DFT results

- single Rh atom adsorbed at the B step edge (triangular microfacet) of Zn(0001): transition-state theory on RPBE (remark: the same calculation in r2SCAN+rVV10 missed its lab check on barriers; probably depends on the cell's size; the prefactor is assumed, and may be tenfold off) rate per path of hopping on the terrace (25 °C) 8.4e-06 s⁻¹, rate per path of hopping on the terrace (100 °C) 0.041 s⁻¹, rate per path of hopping on the terrace (250 °C) 720 s⁻¹, rate per path of hopping on the terrace (400 °C) 170000 s⁻¹
- bare monoclinic ZrO2(-111), surface O atom (bonded to 2 Zr, and to Sn of the adsorbate; 0.1 Å above the adsorbate-free surface's top heavy atom) beside intact adsorbed Sn(NMe2)4, coverage 0.75 per nm²: HSE06 ΔSCF on r²SCAN+rVV10 geometries (remark: its lab check passed, but had no case like this) core-level O 1s binding energy (from the vacuum level of the adsorbate-free surface, calibrated to one measured line) 534.46 eV, core-level O 1s binding-energy shift (relative to the substrate's own line) -0.72 eV
- zinc blende SiGe, chromium incorporated on the silicon sublattice, an ordered alloy, charge 0, spin 1, about Td symmetry, nucleus: Ge with 3 Si at 2.39 Å and 1 Cr at 2.48 Å, 2.48 Å from the atom with the most spin, mean of 4 alike: PBEsol on HSE06 geometries (remark: may be spin-contaminated) net spin on the atom (in its Voronoi cell) -0.091 electrons
- hydroxyl-covered β-Ga₂O₃(010) slab with 5.8 terminal and 5.8 bridging OH per nm² of surface, surface O atom (bonded to H and Ga, and to Sn of the adsorbate; donating an H bond to O; 0.5 Å below the adsorbate-free surface's top heavy atom) beside the adsorbed product of the step O-Sn(NMe2)3* + H2O → O-Sn(NMe2)2(OH)* + HNMe2 (earlier: Sn(NMe2)4 binds at O-H and loses NMe2 as HNMe2), 0.73 nm⁻² coverage: r²SCAN on r²SCAN+rVV10 geometries (remark: the product may have lower forms) Bader charge of O (ground state) -1.37 e, Bader charge of O (with the core hole, counting its charge) -0.86 e
- fluorinated wurtzite ZnO(0001), with 5.6 bridging F per nm², etch step *ZnF + HF(g) → *ZnF-F + H (on 1 O), where F is shared with Zn and Zn (HF splitting its H-F bond), at a site with one Zn that starts bonded to O at 1.93, O at 1.93, O at 1.94 and F at 2.07 Å, 1.08 nm² cell: r²SCAN+rVV10 (remark: the polar slab has an unscreened field) length of the new Zn-F bond in the product 2.12 Å
- zircon (ZrSiO₄), phosphorus incorporated on the silicon sublattice next to fluorine incorporated on the oxygen sublattice, +1 charge state, S = 1/2, symmetry close to Cs: DD-PBE0 on HSE06 geometries (remark: this charge is never the stable one) net spin on all the F atoms 0.00 electrons, net spin on all the O atoms 0.45 electrons, net spin on all the P atoms 0.50 electrons, net spin on all the Si atoms 0.02 electrons, net spin on all the Zr atoms 0.03 electrons
- hydroxylated monoclinic HfO₂(-111) surface with terminal and bridging OH densities of 2.3 and 2.3 nm⁻², respectively, reaction O-Si(OEt)3* + H2O → O-Si(OH)(OEt)2* + EtOH (co-reactant's ligand exchange; following O-H* + Si(OEt)4 → O-Si(OEt)3* + EtOH; the grafted Si is bonded to two O of the surface), surface supercell of 1.31 nm²: HSE06-D3(BJ)//r²SCAN+rVV10 (remark: not checked against measurements) adsorption energy before reaction (negative if bound) -1.29 eV, reaction energy (from the separated reactants to the separated products, at the best site found) 0.11 eV
- fourth transition state in the aqueous cleavage of the Si-Si bond of SiF3-Si(SiH3)2GeH3 (a cluster model of SiGe) by F⁻, 3 further explicit waters, etchant at 1 mol/L, associative path; at this point: 2 H transfers: ωB97M-V/SMD//B3LYP-D4 intrinsic atomic orbital charge on the central Si 2.07 e, intrinsic atomic orbital charge on the leaving Si -0.46 e
- the transition state of the gas-phase protolysis MoH2(EtCp)2 + HCl → MoH(EtCp)2Cl + H2, singlet path: ωB97X-D3(BJ) H-H distance (forming bond) 0.79 Å, H-H Mayer bond order (forming bond) 0.76
- cubic nickel monoaluminide [Pm-3m], vacancy-mediated osmium diffusion, from substitutional Os on the Al sublattice plus an Al vacancy, the most stable pair having Os on an Ni site: PBEsol on r²SCAN geometries (remark: the same calculation in r2SCAN missed its lab check; a lower, disordered structure isn't counted; an upper bound) activation energy of diffusion at a fixed vacancy concentration 1.80 eV
- α-quartz silicon(IV) oxide, oxygen vacancy next to carbon incorporated on the oxygen sublattice, total spin moment of 1 μB in the +3 charge state and 0 μB in the +2 charge state, with a metastable structure in the +2 charge state: hybrid DFT (HSE06) (remark: one charge is never the lowest (negative U); the pair isn't bound at some charges; an unsure charge correction; such values missed their lab check) relaxation energy (charge +3, from the geometry of charge +2) 2.47 eV, relaxation energy (charge +2, from the geometry of charge +3) 2.05 eV
- w-aluminium nitride, interstitial nitrogen next to silicon incorporated on the aluminum sublattice, q = -1, S = 1/2, approximately C1 symmetry: DD-PBE0 on HSE06 geometries (remark: this charge is never the stable one) net spin on all the Al atoms 0.30 electrons, net spin on all the N atoms 0.39 electrons, net spin on all the Si atoms 0.32 electrons
- silicon vacancy (V_Si) in the vicinity of the Si(001)-Si₄O₅N₂ interface, Si side of interface 1, 2.1 Å in, site bound to 4 Si: hybrid DFT (HSE06) (remark: one site in one model; a nearby site is lower; a lower state of another sort isn't counted; a broken-symmetry spin state; this method missed its lab check; includes rebonding) vertical level above valence band of Si (charge +1 to 0) 0.98 eV, relaxation energy after the vertical transition (charge +1 to 0) 0.57 eV, vertical level above valence band of Si (charge 0 to +1) -0.06 eV, relaxation energy after the vertical transition (charge 0 to +1) 0.46 eV, mass-weighted displacement ΔQ between the charge states (+1/0) 9.5 amu^½ Å
- B-niobia [C2/c], strontium incorporated on the niobium sublattice: DFT (r2SCAN) (remark: the spin is unsure) local moment on the Sr atom (charge 0, in its PAW sphere) 0.00 μB
- reaction SiH3CH3* → CH3* + SiH3* on Ru/Si-terminated CsCl-type RuSi(110) precovered with 6.2 CO per nm², A = 0.97 nm²: harmonic transition-state theory on RPBE//rev-vdW-DF2 (remark: it may split as it lands; the surface itself rearranges) log10 of the forward rate constant in s⁻¹ (200 °C) -5.3, log10 of the forward rate constant in s⁻¹ (300 °C) -2.2, log10 of the forward rate constant in s⁻¹ (400 °C) 0.0
- bixbyite indium sesquioxide [Ia-3], nitrogen incorporated on the oxygen sublattice next to molybdenum incorporated on the indium sublattice, charge +1, spin 1/2, on the In site with 6 O at a mean 2.19 Å, about C1 symmetry, nucleus: Mo with 1 N at 1.76 Å and 5 O at 1.99 to 2.21 Å, part of the defect and with the most spin: PBEsol on HSE06 geometries (remark: transition-metal guests' couplings missed their lab check; not a gapped ground state in this method; the orbital term is left out, and may be large) isotropic ⁹⁵Mo hyperfine coupling a 42.3 MHz, axial ⁹⁵Mo hyperfine coupling b (A∥ = a + 2b) 23.0 MHz
- the second transition state in the aqueous cleavage of the W-O bond of WO2(OH)-OWO2OH (a cluster model of WO3) by acetic acid, 3 further explicit waters, etchant at 1 mol/L, a path on which the metal first binds the new group; at this point: H transfer: ωB97M-V/SMD//B3LYP-D4 W-O Wiberg bond order (bond to the leaving group) 0.54
- orthorhombic dinickel silicide [Pnma], palladium incorporated on the silicon sublattice, rich limits from the elemental reference phases or the onset of spontaneous vacancy formation, neglecting secondary compound phases: PBEsol on r²SCAN geometries (remark: not checked against measurements) solution energy (Ni-rich, Pd from bulk Pd) 0.17 eV, solution energy (Si-rich, Pd from bulk Pd) 2.04 eV
- hexagonal molybdenum monocarbide [P-6m2], vacancy-mediated tungsten diffusion, on the Mo sublattice, in a pair with one Mo vacancy: DFT (r2SCAN) Bader charge of W (in the lowest state) 1.60 e, magnetic moment of W (in the lowest state) 0 μB, relaxation volume (in the lowest state) -2.1 Å³, shortest W-C distance (in the lowest state) 2.16 Å
- amorphous In-Ga-Zn oxide (In:Ga:Zn = 5:1:6), In atom (neighbours O at 2.11, 2.11, 2.12, 2.18 and 2.18 Å; nearest metal Zn at 3.02 Å; 2.19 Å from the defect) at an O vacancy (charge +2; the missing O was bonded to 2 In and 2 Zn; nearest metals Zn at 2.1 Å, In at 2.2 Å, In at 2.3 Å, Zn at 2.4 Å and Zn at 3.2 Å): DFT (r2SCAN) (remark: such values missed their lab check, which had only other elements; a learned potential made the glass) quadrupole coupling C_Q of ¹¹⁵In 242 MHz, field-gradient asymmetry η 0.66
- HfO₂:Mg (Pca2₁, 6.25% cation-site substitution, 3.12% of O sites vacant for charge balance), (001) film, -2% biaxial strain, Hf₃₀Mg₂O₆₂ SQS cell, single domain, axis 1 = long axis, axis 3 ∥ P (fluorite reference): DFT (LDA) (remark: not checked against measurements) piezoelectric constant e33 -0.11 C/m², piezoelectric constant e31 0.69 C/m², piezoelectric constant e32 -1.14 C/m², piezoelectric constant e15 0.42 C/m², piezoelectric constant e24 1.14 C/m²
- bare Ta(110) facet, reaction SiH3(NiPr2) → SiH3* + NiPr2* (dissociative adsorption), surface supercell of 1.23 nm²: r²SCAN+rVV10 (remark: not checked against measurements; other bonds change too) reaction energy (from the separated reactants to the product) -4.47 eV
- ferroelectric strontium bismuth tantalum oxide, zinc incorporated on the bismuth sublattice, using elemental reference phases for the atomic chemical potentials: hybrid DFT (HSE06) (remark: not checked against measurements) formation energy with Fermi level in mid gap 0.69 eV, most stable charge with Fermi level in mid gap -1 e, formation energy with Fermi level at valence band top (charge +2) -0.76 eV, formation energy with Fermi level at valence band top (charge -1) 2.56 eV
- cubic rocksalt (B1) ZnO with lithium and boron substituting 8.33% and 8.33% of the cations, respectively, 0 GPa, Zn₄₀Li₄B₄O₄₈ quasirandom supercell, single configuration: r²SCAN+rVV10 (remark: not checked against measurements) lattice constant a 4.250 Å